Calculated properties

- A15 V$_3$Ge (Pm-3n): r2SCAN root-mean-square Fermi velocity 2.22 10⁵ m/s, plasma frequency along a 3.52 eV, plasma frequency along b 3.52 eV, plasma frequency along c 3.52 eV
- cesium bismuth sulfide (CsBi$_5$S$_8$) (C2/m): r2SCAN+rVV10 bulk modulus 35 GPa
- SrSe (F-43m): r2SCAN+rVV10 magnetic moment 0.0 μB per atom
- Mg4FeRh5 (P4/mmm): r2SCAN largest atomic moment 3.46 μB, magnetisation 0.37 T, size of the spin polarisation at Fermi level 3 %, lead of parallel spins over the best other order 17 meV per magnetic atom
- K$_2$TeO$_3$ (P-3): HSE06 formation energy -1.5 eV per atom
- CdCu$_2$GeTe$_2$S$_2$ (C2): r2SCAN shear modulus 26 GPa, Young's modulus 67 GPa
- chalcopyrite CdSiP$_2$: derived from AMSET without the carriers' screening of phonons (r2SCAN's bands fitted to HSE06's, with spin-orbit coupling), and from the phonons' Boltzmann equation (r2SCAN+rVV10) peak figure of merit with holes at 600 K for the lattice scaled from 300 K 0.259
- strontium zinc oxide (SrZn$_2$O$_3$) (P2$_1$2$_1$2$_1$): r2SCAN formation energy -2.0 eV per atom
- ilmenite SnCdO$_3$: HSE06 volume 13 Å³ per atom
- potassium indium sulfide (KIn$_5$S$_8$) (Cm): r2SCAN+rVV10 volume 23 Å³ per atom
- chalcopyrite ZnSiAs$_2$: ensemble Monte Carlo (on r2SCAN's valleys corrected by HSE06) drift velocity of electrons at 100 kV/cm 0.78 10⁷ cm/s
- YBO3 (Cmcm): Boltzmann equation in the hybrid HSE06 share of the lattice thermal conductivity that is tunnelling between modes at 300 K by the Boltzmann equation in HSE06 5.80 %, ratio of the best direction's lattice thermal conductivity to the worst's at 300 K by the Boltzmann equation in HSE06 1.56, lattice thermal conductivity in its worst direction at 300 K by the Boltzmann equation in HSE06 5.91 W/(m K), mean width of the phonons, as a share of their frequency, in HSE06 at 300 K 1.7 %, mean lattice thermal conductivity at 300 K by the Boltzmann equation in HSE06 7.25 W/(m K)